{"compound": "a Si dangling bond (backed by two O and one Si) near the interface of SiO2 on Si(001) (model 2)", "system": "0.9 Å into the amorphous SiO2 from interface 1, total charge 0, reaction: Si-F → bare Si + F in a nearby bond", "method": "DFT-HSE06", "remark": "one path at one site in one model; a route with other bond changes is lower; the end is hardly a minimum; not checked against measurements", "reverse barrier [eV]": 0.00}
{"compound": "Si(100)(2×1)-Cl, one Cl atop each dimer atom", "system": "etch step Cl(g) → Cl (on its neighbour Si), with none of the surface's bonds parted (the first reaction of Cl• near the C-Si back bond of (*Si)2(*SiCl)CCl; C in place of the reacting Si atom), in-plane supercell area: 1.18 nm2", "method": "HSE06-D3(BJ)//r2SCAN+rVV10", "remark": "this method missed its lab check on barriers; a structure isn't fully relaxed; another bond may react more easily; its electronic state is in doubt; semilocal DFT tends to lower or remove radicals' barriers; the etchant has already bound at the start; the saddle covers only part of the step; the saddle may be that of another motion", "reverse barrier [eV]": 0.35}
{"compound": "GaN(0001), with three Cl for every four top Ga atoms", "system": "etch step *GaCl + HF(g) → *GaCl-F + H (on 1 N) (HF splitting its H-F bond), at a site where one Ga atom starts bonded to N at 1.94, N at 1.95, N at 1.97, Cl at 2.17 Å, 1.05 nm² cell", "method": "r2SCAN+rVV10", "remark": "not checked against measurements; a barrierless path may exist; a higher saddle may lie on the way; the polar slab has an unscreened field; the saddle covers only a later part of the step; the saddle covers only part of the step", "reverse barrier [eV]": 0.57}
{"compound": "α-cristobalite SiO2(101) with 4.9 single Si-OH groups per nm²", "system": "reaction O-Ru(C5H5)* + H2O → O-Ru(OH)* + CpH (co-reactant's ligand exchange; following O-H* + RuCp2 → O-Ru(C5H5)* + CpH; the grafted Ru is bonded to one O and one OH of the surface), 1.63 nm² simulation cell", "method": "r2SCAN+rVV10", "remark": "this method missed its lab check on barriers; a lower path may exist; a spin crossing wasn't calculated; the product has a lower form", "reverse barrier (from an intermediate) [eV]": 0.48}
{"compound": "Si dangling bond (three C back-bonds) near the nitrided SiO2/4H-SiC(0001) and (000-1) interfaces", "system": "0.7 Å into the 4H-SiC from interface 1, the Si face, (0001), of 4H-SiC against nitrided SiO2, total charge 0, reaction: Si• + H2S → Si-SH + H", "method": "r2SCAN+rVV10", "remark": "one path at one site in one model; the bonds that change differ from those named; the end was held apart, and is no minimum; a doubtful saddle; no saddle lies above both ends; not checked against measurements", "reverse barrier [eV]": 0.00}
{"compound": "hydroxylated α-Al2O3(0001) with 5.1 terminal and 5.1 bridging OH per nm²", "system": "etch step *Al + *OH + HCl(g) → *Al-Cl + H2O(g) (HCl turning OH into H2O), lateral cell size: 1.37 nm²", "method": "rev-vdW-DF2//r2SCAN+rVV10", "remark": "not checked against measurements; a barrierless path may exist; a higher saddle may lie on the way; the saddle covers only a later part of the step; the saddle covers only part of the step", "reverse barrier (from the adsorbed products) [eV]": 0.40}
{"compound": "otherwise Cl-covered Ge(001)-2×1", "system": "reaction GaCl3(g) → GaCl2* + Cl* (dissociative adsorption) at the two atoms of one dimer (bare Ge and bare Ge), 2.56 nm² cell", "method": "r2SCAN+rVV10", "remark": "this method missed its lab check on barriers; a higher saddle may lie on the way; a lower path may exist; the saddle covers only a later part of the step; the saddle covers only part of the step", "reverse barrier [eV]": 0.09}
{"compound": "near-interface V_S, amorphous HfO2 on 1L MoS2", "system": "1.5 Å into the monolayer MoS2 from interface 2, total charge +1, reaction: H in the S vacancy → the vacancy + H on a nearby anion", "method": "HISS", "remark": "one path at one site in one model; the products have a lower arrangement; not checked against measurements", "reverse barrier [eV]": 2.72, "reaction energy (final less initial state) [eV]": -0.96}
{"compound": "pristine Al-O bond near the interface of non-crystalline Al2O3 on SnO(001)", "system": "0.4 Å into the amorphous Al2O3 from interface 1, total charge 0, reaction: Al-O + HF → Al-F + H-O", "method": "HSE06+D3(BJ)", "remark": "one path at one site in one model; the bonds that change differ from those named; an end point may not be fully relaxed; may include a change elsewhere in the stack; more than one step, with one saddle converged; HSE06 and r2SCAN have different tops; not checked against measurements", "reverse barrier [eV]": 1.16}
{"compound": "Si dangling bond with back-bonds to two Si and one Ge near the interface between the HfO2/SiO2 bilayer and Si0.75Ge0.25(001) pseudomorphic to Si", "system": "0.4 Å into the Si0.75Ge0.25 from interface 1, the upper (001) face of Si0.75Ge0.25 against SiO2, total charge -1, reaction: Si-H → H in one of that atom's back bonds", "method": "HISS", "remark": "one path at one site in one model; the bonds that change differ from those named; the same calculation in HSE06 missed its lab check", "reverse barrier [eV]": 0.37}
{"compound": "bare (010) surface of β-Ga2O3", "system": "ligand transfer O* + NbF5 → O-NbF4* + F*, which hands F to a top Ga atom (originally bonded to 3 O), in-plane supercell area: 1.37 nm2", "method": "ωB97M-V//r2SCAN+rVV10", "remark": "not checked against measurements; a higher saddle may lie on the way; includes a rearrangement of the surface; the saddle may be that of another motion; the surface is metastable, as it has a lower form", "reverse barrier [eV]": 1.06}
{"compound": "unpassivated GaSb(110) surface", "system": "etch step *SbH2 + *SbH → *Sb + SbH3(g) (SbH3 forming from SbH2 and a neighbouring SbH; once the site has reacted with 3 HCl), lateral cell size: 1.58 nm²", "method": "rev-vdW-DF2//r2SCAN+rVV10", "remark": "not checked against measurements; other bonds change too; the initial surface may have a lower form; the path doesn't form the gaseous product", "reverse barrier (from the adsorbed products) [eV]": 0.31}